## CH₂CHCCH(ads) on the mixed Mo–Si termination of tetragonal MoSi₂(110)
RPBE//rev-vdW-DF2 results
remark: the same calculation in rev-vdW-DF2 missed its lab check on binding energies
harmonic free energy of adsorption at 10 Pa (200 °C): -0.58 eV
harmonic free energy of adsorption at 10 Pa (300 °C): -0.27 eV
harmonic free energy of adsorption at 10 Pa (400 °C): 0.05 eV

## CO₂/Co(0001)
r²SCAN+rVV10//rev-vdW-DF2 results
remark: the same calculation in rev-vdW-DF2 missed its lab check on binding energies
harmonic free energy of adsorption at 10 Pa (200 °C): 0.72 eV
harmonic free energy of adsorption at 10 Pa (300 °C): 0.90 eV
harmonic free energy of adsorption at 10 Pa (400 °C): 1.09 eV

## CpH adsorbed on Al/Ir-terminated IrAl(110)
optB88-vdW//rev-vdW-DF2 results
remark: the same calculation in rev-vdW-DF2 missed its lab check on binding energies
harmonic free energy of adsorption at 10 Pa (200 °C): -0.43 eV
harmonic free energy of adsorption at 10 Pa (300 °C): -0.14 eV
harmonic free energy of adsorption at 10 Pa (400 °C): 0.15 eV

## CH₃CH₂CH₃ on the mixed cobalt/silicon-terminated CoSi (100) surface
optB88-vdW//rev-vdW-DF2 results
remark: the same calculation in rev-vdW-DF2 missed its lab check on binding energies
harmonic free energy of adsorption at 10 Pa (200 °C): 0.53 eV
harmonic free energy of adsorption at 10 Pa (300 °C): 0.75 eV
harmonic free energy of adsorption at 10 Pa (400 °C): 0.96 eV